First-principles data

r2SCAN predicts that PtCu3 [Pm-3m] has a shear modulus of 61 GPa and a Young modulus of 166 GPa. r²SCAN with independent particles and HSE06's gap, at long wavelengths gives BaSr6PbBe4Ti7O26 [Cm] (gap: HSE06, wavelength: 589, thickness: 500) a static refractive index in the independent-particle approximation of 2.17 and a long-wavelength birefringence in the independent-particle approximation of 0.035. r2SCAN predicts that Ta6O [C2/m] has a net magnetic moment μ of 0.00 μ_B/atom. r²SCAN+U+rVV10 predicts that MnZrF6 [R-3] has a mean atomic volume of 14.3 Å^3/atom. optB86b-vdW gives HfW2O8 [P-3m1] a net magnetic moment μ of 0.00 μ_B/atom. Boltzmann equation in the hybrid HSE06 gives OsB4 [P42/nmc] (temperature: 300) a κl,avg (HSE06, T = 300 K) of 88.7 W/(m·K), a κL along the lowest-κ direction at room temperature (HSE06, BTE) of 87.05 W/(m·K), a lattice thermal conductivity anisotropy ratio κ_max/κ_min at room temperature (BTE, HSE06) of 1.03, an average phonon linewidth-to-frequency ratio at room temperature from the Boltzmann transport equation with HSE06 of 0.32 % and a fractional contribution of the wave-like channel to κph at room temperature (BTE, HSE06 force constants) of 0.17 %. r²SCAN+rVV10 predicts that a Te8S(100) slab [C2] has an E_surf of 0.23 J m-2. r²SCAN+rVV10 predicts that scheelite-type AgReO4 has a shear modulus of 16 GPa and a Young modulus of 44 GPa.